Simulation summary

1. monoclinic tin hafnium fluoride (Sn₂HfF₈) (space group C2/m), +1.5% biaxial strain parallel to (001), zero out-of-plane strain: GW (G0W0@HSE06) calculated E_g (direct) 7.131 eV
2. triclinic C₁₇H₁₅NO₄ (space group P1): DFT-LDA calculated E_g (direct) 2.215 eV
3. Li8TiSnO8 (space group Amm2): HSE06 hybrid DFT calculated E_g (direct) 5.285 eV
4. monoclinic SbS₂ (space group C2/m), +3% biaxial strain parallel to (001), zero out-of-plane strain: HSE06+D3(BJ) calculated E_g (direct) 1.891 eV